Bi₄EuSr in Amm2 by r2SCAN+rVV10 → size of the spin moment per europium atom with spin-orbit interaction included 6.84 μB
OsCuLaSrO₆ in P1 by r²SCAN → size of the spin moment per copper atom with spin-orbit interaction included 0.61 μB, size of the spin moment per osmium atom with spin-orbit interaction included 1.21 μB
NpRhNa₂Se₄ in P2/m by r²SCAN → size of the spin moment per neptunium atom with spin-orbit interaction included 3.16 μB
CrSc₃Rb₃Te₈ in R-3m by r2SCAN+rVV10 → size of the spin moment per chromium atom with spin-orbit interaction included 3.20 μB
Pt₈Mn₂P in P4/mmm by r²SCAN → size of the spin moment per manganese atom with spin-orbit interaction included 4.11 μB, total spin magnetization with SOC 9.35 μB per formula unit
PtPd₂V₂ in Cmmm by r²SCAN → size of the spin moment per vanadium atom with spin-orbit interaction included 1.24 μB
Pa₂CeRb₂Te₆ in C2/m by r2SCAN+rVV10 → size of the spin moment per cerium atom with spin-orbit interaction included 1.09 μB, size of the spin moment per protactinium atom with spin-orbit interaction included 1.20 μB, total spin magnetization with SOC 3.82 μB per formula unit
PuLiRb₂Cl₆ in Fm-3m by r2SCAN+U → size of the spin moment per plutonium atom with spin-orbit interaction included 4.52 μB, total spin magnetization with SOC 4.85 μB per formula unit